Computed values

initial intermediate of aqueous acid hydrolysis with H3O⁺ of the Si-N bond in SiF3-NHSi(CH3)3, a cluster model for SiCN, 3 further explicit waters, etchant at 1 mol/L, associative path; at this point: adduct by B3LYP-D4/C-PCM -> silicon–nitrogen separation along the bond to the leaving group 1.717 Å, Si–O bond distance (new bond) 1.972 Å, angle θ between the newly formed bond and the bond to the leaving group (LG) 87 °
the fourth transition state in the aqueous cleavage of the Si-N bond of Si(NHSiH3)2(NH2)-NHSiH3 (a cluster model of silicon nitride) by F⁻ with NH4⁺, 3 further explicit waters, etchant at 1 mol/L, its parts already together, associative path; at this point: Si-N breaks by B3LYP-D4/C-PCM -> silicon–nitrogen separation along the bond to the leaving group 2.578 Å, magnitude of the imaginary wavenumber 105 cm⁻¹
the second transition state in the aqueous cleavage of the Si-N bond of Si(OH)F2-NHSiH3 (a cluster model of silicon nitride) by two HF, 3 further explicit waters, etchant at 1 mol/L, its parts already together, associative path; at this point: H transfer by B3LYP-D4/C-PCM -> silicon–nitrogen separation along the bond to the leaving group 1.797 Å, magnitude of the imaginary wavenumber 465 cm⁻¹
intermediate in the aqueous cleavage of the Si-N bond of Si(SiH3)3-NHSiH3 (a cluster model of silicon-rich nitride) by HF2⁻, 3 further explicit waters, etchant at 1 mol/L, associative path; at this point: adduct by B3LYP-D4/C-PCM -> silicon–nitrogen separation along the bond to the leaving group 2.242 Å, Si–F bond distance (new bond) 1.765 Å, angle θ between the newly formed bond and the bond to the leaving group (LG) 179 °
fourth intermediate in the aqueous cleavage of the Si-N bond of SiF3-NHSiH3 (a cluster model of silicon nitride) by acid hydrolysis with H3O⁺, 2 further explicit waters, etchant at 1 mol/L, associative path; at this point: adduct by B3LYP-D4/C-PCM -> silicon–nitrogen separation along the bond to the leaving group 1.944 Å, Si–O bond distance (new bond) 1.668 Å, angle θ between the newly formed bond and the bond to the leaving group (LG) 88 °
second intermediate minimum on the reaction profile for Si–N scission by OH⁻ in the water-solvated silicon nitride model cluster SiF3-NHSiH3, 4 further explicit waters, etchant at 1 mol/L, associative path; at this point: adduct by B3LYP-D4/C-PCM -> silicon–nitrogen separation along the bond to the leaving group 1.968 Å, Si–O bond distance (new bond) 1.617 Å, angle θ between the newly formed bond and the bond to the leaving group (LG) 94 °
first transition state in the aqueous cleavage of the Si-N bond of Si(NHSiH3)F2-NHSiH3 (a cluster model of silicon nitride) by F⁻ with NH4⁺, 3 further explicit waters, etchant at 1 mol/L, its parts already together, associative path; at this point: Si-F forms by B3LYP-D4/C-PCM -> silicon–nitrogen separation along the bond to the leaving group 1.694 Å, magnitude of the imaginary wavenumber 34 cm⁻¹, length of the forming Si–F bond 2.716 Å, angle between the forming bond and the leaving-group bond 80 °
TS2 of H2O attack on the Si–N bond in aqueous solution, Si(NH2)3–NH2 Si3N4 model cluster, no further explicit waters, etchant at 1 mol/L, associative path; at this point: Si-N breaks by B3LYP-D4/C-PCM -> silicon–nitrogen separation along the bond to the leaving group 2.688 Å, magnitude of the imaginary wavenumber 94 cm⁻¹
the second intermediate in the aqueous cleavage of the Si-N bond of Si(NHSiH3)(NH2)2-NH2 (a cluster model of silicon nitride) by HF with H3PO4, 3 further explicit waters, etchant at 1 mol/L, its parts already together, associative path; at this point: adduct by B3LYP-D4/C-PCM -> silicon–nitrogen separation along the bond to the leaving group 1.981 Å
third transition state in the aqueous cleavage of the Si-N bond of Si(NH2)2-NH in the ring Si(NH2)2NH(SiH2NH) (a cluster model of silicon nitride) by water (helped by H3PO4), 3 further explicit waters, etchant at 1 mol/L, associative path; at this point: H transfer by B3LYP-D4/C-PCM -> silicon–nitrogen separation along the bond to the leaving group 1.840 Å, magnitude of the imaginary wavenumber 345 cm⁻¹
the fifth intermediate in the aqueous cleavage of the Si-N bond of Si(NH2)2F-N(SiH3)2 (a cluster model of silicon nitride) by water (helped by NH3), 3 further explicit waters, etchant at 1 mol/L, associative path; at this point: adduct by B3LYP-D4/C-PCM -> silicon–nitrogen separation along the bond to the leaving group 1.834 Å
first activated complex in the rupture of the Si–N bond of Si(NH2)3–NH2 (a cluster mimicking silicon nitride) by HF2⁻ in aqueous medium, 2 further explicit waters, etchant at 1 mol/L, associative path; at this point: Si-F forms by B3LYP-D4/C-PCM -> silicon–nitrogen separation along the bond to the leaving group 1.706 Å, magnitude of the imaginary wavenumber 152 cm⁻¹, length of the forming Si–F bond 2.299 Å, angle between the forming bond and the leaving-group bond 80 °
the intermediate in the aqueous cleavage of the Si-N bond of Si(OSi(OH)3)(OH)2-NHSiH3 (a cluster model of nitride with silica on it) by two HF, 3 further explicit waters, etchant at 1 mol/L, its parts already together, associative path; at this point: adduct by B3LYP-D4/C-PCM -> silicon–nitrogen separation along the bond to the leaving group 2.024 Å, Si–F bond distance (new bond) 1.695 Å, angle θ between the newly formed bond and the bond to the leaving group (LG) 176 °
third intermediate in the aqueous cleavage of the Si-N bond of Si(NH2)F2-NHSiH3 (a cluster model of silicon nitride) by HO2⁻ (keeping its O-O bond), 3 further explicit waters, etchant at 1 mol/L, associative path; at this point: adduct by B3LYP-D4/C-PCM -> silicon–nitrogen separation along the bond to the leaving group 1.823 Å
second intermediate in the aqueous cleavage of the Si-N bond of SiF2-NH in the ring SiF2NH(SiH2NH)3 (a cluster model of silicon nitride) by water (helped by H3PO4), 3 further explicit waters, etchant at 1 mol/L, associative path; at this point: adduct by B3LYP-D4/C-PCM -> silicon–nitrogen separation along the bond to the leaving group 1.842 Å, Si–O bond distance (new bond) 1.753 Å, angle θ between the newly formed bond and the bond to the leaving group (LG) 92 °
third transition state for H3PO4-assisted hydrolysis of the Si–N bond in the silicon nitride cluster model Si(NH2)3-NH2 in aqueous solution, 3 further explicit waters, etchant at 1 mol/L, associative path; at this point: H transfer by B3LYP-D4/C-PCM -> silicon–nitrogen separation along the bond to the leaving group 1.801 Å, magnitude of the imaginary wavenumber 943 cm⁻¹
the fourth intermediate in the aqueous cleavage of the Si-N bond of Si(OSiH3)2(NH2)-NHSiH3 (a cluster model of silicon oxynitride) by HF with H3PO4, 3 further explicit waters, etchant at 1 mol/L, its parts already together, associative path; at this point: adduct by B3LYP-D4/C-PCM -> silicon–nitrogen separation along the bond to the leaving group 1.942 Å, Si–F bond distance (new bond) 1.634 Å, angle θ between the newly formed bond and the bond to the leaving group (LG) 89 °
TS4 of Si-N bond breaking in SiF3-N(SiH3)2 (SiN_x cluster model) by the OH⁻ anion in water, 6 further explicit waters, etchant at 1 mol/L, associative path; at this point: Si-N breaks by B3LYP-D4/C-PCM -> silicon–nitrogen separation along the bond to the leaving group 2.508 Å, magnitude of the imaginary wavenumber 82 cm⁻¹
SiF3-N(CH3)SiH3 cluster model of SiCN in the second intermediate state of silicon–nitrogen bond scission by HF2⁻ in water, 3 further explicit waters, etchant at 1 mol/L, associative path; at this point: adduct by B3LYP-D4/C-PCM -> silicon–nitrogen separation along the bond to the leaving group 1.929 Å
the first intermediate in the aqueous cleavage of the Si-N bond of Si(OH)-NH at a corner of the cage Si4(NH)6, whose other corners bear H (a cluster model of silicon nitride) by H3PO4, 3 further explicit waters, etchant at 1 mol/L, associative path; at this point: adduct by B3LYP-D4/C-PCM -> silicon–nitrogen separation along the bond to the leaving group 2.160 Å
the third transition state in the aqueous cleavage of the Si-N bond of Si(NHSiH3)2(NH2)-NHSiH3 (a cluster model of silicon nitride) by H2F3⁻, 3 further explicit waters, etchant at 1 mol/L, associative path; at this point: Si-N breaks by B3LYP-D4/C-PCM -> silicon–nitrogen separation along the bond to the leaving group 2.710 Å, magnitude of the imaginary wavenumber 73 cm⁻¹
the second intermediate in the aqueous cleavage of the Si-N bond of Si(NH2)2(OH)-NHSiH3 (a cluster model of silicon nitride) by H3PO4, 3 further explicit waters, etchant at 1 mol/L, associative path; at this point: adduct by B3LYP-D4/C-PCM -> silicon–nitrogen separation along the bond to the leaving group 1.721 Å
third transition state in the aqueous cleavage of the Si-N bond of SiF2-NH in the ring SiF2NH(SiH2NH)3 (a cluster model of silicon nitride) by F⁻, 3 further explicit waters, etchant at 1 mol/L, associative path; at this point: Si-F forms by B3LYP-D4/C-PCM -> silicon–nitrogen separation along the bond to the leaving group 1.937 Å, magnitude of the imaginary wavenumber 135 cm⁻¹, length of the forming Si–F bond 2.433 Å, angle between the forming bond and the leaving-group bond 75 °
the second transition state in the aqueous cleavage of the Si-N bond of Si(SiH3)3-NHSiH3 (a cluster model of silicon-rich nitride) by OH⁻, 3 further explicit waters, etchant at 1 mol/L, associative path; at this point: Si-N breaks and H transfer by B3LYP-D4/C-PCM -> silicon–nitrogen separation along the bond to the leaving group 2.102 Å, magnitude of the imaginary wavenumber 936 cm⁻¹
product complex of the gas-phase ligand exchange Cu(iPr-amd) + SiH(CH3)3 → CuH + Si(CH3)3(N(C(CH3)(NCH(CH3)2))(CH(CH3)2)), singlet; iPr-amd: N,N'-diisopropylacetamidinate by ωB97X-D3(BJ) -> silicon–nitrogen distance for the bond that the reaction forms 1.78 Å, Mayer bond order of the Si–N bond formed in the reaction 0.92
the second intermediate in the aqueous cleavage of the Si-N bond of Si(NH2)3-NH2 (a cluster model of silicon nitride) by OH⁻, 1 further explicit water, etchant at 1 mol/L, associative path; at this point: adduct by B3LYP-D4/C-PCM -> silicon–nitrogen separation along the bond to the leaving group 1.754 Å, Si–O bond distance (new bond) 1.766 Å, angle θ between the newly formed bond and the bond to the leaving group (LG) 91 °
the fifth transition state in the aqueous cleavage of the Si-N bond of SiF3-NHSi(NH2)3 (a cluster model of silicon nitride) by F⁻, 3 further explicit waters, etchant at 1 mol/L, associative path; at this point: Si-N breaks by B3LYP-D4/C-PCM -> silicon–nitrogen separation along the bond to the leaving group 2.855 Å, magnitude of the imaginary wavenumber 91 cm⁻¹
fifth transition state in the aqueous cleavage of the Si-N bond of Si(CH3)(NH2)2-NHSiH3 (a cluster model of SiCN) by HF2⁻ with NH4⁺, 3 further explicit waters, etchant at 1 mol/L, its parts already together, associative path; at this point: H transfer by B3LYP-D4/C-PCM -> silicon–nitrogen separation along the bond to the leaving group 2.048 Å, magnitude of the imaginary wavenumber 997 cm⁻¹
the third intermediate in the aqueous cleavage of the Si-N bond of Si(NH2)F2-NHSiH3 (a cluster model of silicon nitride) by F⁻ with NH4⁺, 3 further explicit waters, etchant at 1 mol/L, its parts already together, associative path; at this point: adduct by B3LYP-D4/C-PCM -> silicon–nitrogen separation along the bond to the leaving group 1.822 Å, Si–O bond distance (new bond) 1.753 Å, angle θ between the newly formed bond and the bond to the leaving group (LG) 95 °
the first intermediate in the aqueous cleavage of the Si-N bond of Si(NH2)2(OH)-NHSiH3 (a cluster model of silicon nitride) by H3PO4, 6 further explicit waters, etchant at 1 mol/L, associative path; at this point: adduct by B3LYP-D4/C-PCM -> silicon–nitrogen separation along the bond to the leaving group 1.730 Å
first transition state in the aqueous cleavage of the Si-N bond of Si(OPO(OH)2)(OH)2-NHSiH3 (a cluster model of nitride in phosphoric acid) by H2F3⁻, 3 further explicit waters, etchant at 1 mol/L, associative path; at this point: Si-F forms and H transfer by B3LYP-D4/C-PCM -> silicon–nitrogen separation along the bond to the leaving group 1.855 Å, magnitude of the imaginary wavenumber 162 cm⁻¹, length of the forming Si–F bond 2.345 Å, angle between the forming bond and the leaving-group bond 175 °
the first transition state in the aqueous cleavage of the Si-N bond of Si(OH)3-NHSiH3 (a cluster model of silicon nitride) by HF2⁻, 6 further explicit waters, etchant at 1 mol/L, associative path; at this point: Si-F forms by B3LYP-D4/C-PCM -> silicon–nitrogen separation along the bond to the leaving group 1.860 Å, magnitude of the imaginary wavenumber 158 cm⁻¹, length of the forming Si–F bond 2.419 Å, angle between the forming bond and the leaving-group bond 172 °